HSE06 hybrid DFT predicts that Li3AgAl4Te8 [P-4] has a calculated band gap with spin-orbit coupling of 2.76 eV.